Compound & Space group & Functional & Static ε$_r$ \\
\hline
Ag$_2$PO$_3$F & C2/c & r²SCAN & 8.4 \\
ZnCl$_2$ & I$\bar{4}$2d & r²SCAN and r²SCAN+rVV10 & 5.2 \\